WC predicts that IrCuAl2 [Fm-3m] has a V/N of 13 Å3/atom.
vdW-DF-cx predicts that Pd<sub>3</sub>Nb<sub>2</sub>O<sub>8</sub> [P-1] (using the Cu<sub>3</sub>Nb<sub>2</sub>O<sub>8</sub> cell parameters) has a theoretical band gap of 0.0 eV.